Simulation summary

According to r2SCAN+rVV10, cubic NiO₂ [Fm-3m] has a volume of 8.4 Å³/atom.

According to DFT-r2SCAN, tetragonal Nb₄WMo₃ [I4/mmm] (I4/mmm order with 50% unlike pairs) has a density of 10.47 g/cm³, a mean distance to the nearest neighbour of 2.786 Å, a lattice constant a of 4.553 Å and a lattice constant c of 25.80 Å.